{"formula": "α-cristobalite SiO2(101) with 4.9 single silanols per nm²", "case": "band of the bend of OH bonded to Si (the lower in wavenumber of 2 such; one mode per cell) at the reacting site after the step O-H* + SiMe2(NMe2)2 → O-SiMe2(NMe2)* + HNMe2, 1.6 nm² cell", "xc": "rev-vdW-DF2", "remark": "such values missed their lab check in r2SCAN+rVV10; the product may have lower forms", "harmonic vibrational wavenumber ν̃ [1/cm]": 1042}
{"formula": "wurtzite gallium(III) nitride", "case": "indium-boron pair (In_Ga–B_Ga), charge +1, C1 symmetry, local vibrational mode: the 9th highest of 9, in a phonon gap", "xc": "r²SCAN", "remark": "its lab check passed, but had no case like this", "ω_harm [1/cm]": 412, "harmonic vibrational frequency with the defect's ¹¹B replaced by ¹⁰B [1/cm]": 416}
{"formula": "pristine AlN(101̄0)", "case": "band of the symmetric Si-C stretch of CH3 bonded to Si (mixed with the antisymmetric Al-N stretch of N bonded to three Al and Si; the lower in wavenumber of 2 such; one mode per cell) at the reacting site after the step SiMe3(NMe2) → SiMe3* + NMe2*, A_cell = 0.9 nm²", "xc": "rev-vdW-DF2", "remark": "the product may have lower forms", "harmonic vibrational wavenumber ν̃ [1/cm]": 627}
{"formula": "α-SnO", "sg": "P4/nmm", "case": "interstitial H next to interstitial H, charge +2, C1 symmetry, local vibrational mode: the 2nd highest of 6, mainly a stretch of O-H", "xc": "PBEsol at r2SCAN's lattice", "remark": "the structure may be metastable in r2SCAN", "ω_harm [1/cm]": 3120}
{"formula": "alpha-quartz germania", "sg": "#152", "case": "hydrogen interstitial, charge +1, C1 symmetry, local vibrational mode: the 2nd highest of 3, a bend or wag of H across its bond to O", "xc": "RPBE at r2SCAN's lattice", "ω_harm [1/cm]": 1219}
{"formula": "clean monoclinic HfO₂(1̄11) surface", "case": "band of the Hf-F stretch of F bonded to Hf and Mo (mixed with the Hf-F stretch of F bonded to two Hf; the 3rd highest in wavenumber of 3 such; one mode per cell) at the reacting site after the step MoF6 → MoF5* + F*, A_cell = 1.3 nm²", "xc": "rev-vdW-DF2", "remark": "such values missed their lab check in r2SCAN+rVV10; other bonds also changed, which the equation doesn't show; the product may have lower forms; less sure, as it couples to atoms that were held", "harmonic vibrational wavenumber ν̃ [1/cm]": 410}
{"formula": "2H-tungsten disulphide", "case": "carbon-carbon pair (C_S–C_S), 2H polytype, at the measured lattice, charge 0, D3h symmetry, local vibrational mode: the highest of 5, shared by the defect's C and C, 2-fold degenerate", "xc": "HSE06", "ω_harm [1/cm]": 731}
{"formula": "otherwise H-terminated Si(110)", "case": "gain peak (mostly the umbrella of CH3 bonded to Si) in the infrared difference spectrum (after less before, reacting groups only, field normal to the surface, 20 cm-1 line width) of the step Ga(CH3)3(g) → Ga(CH3)2* + CH3* (at two bonded surface atoms (bare Si and bare Si)), A_cell = 1.3 nm²", "xc": "r2SCAN+rVV10", "remark": "the product may have lower forms", "harmonic vibrational wavenumber ν̃ [1/cm]": 1244}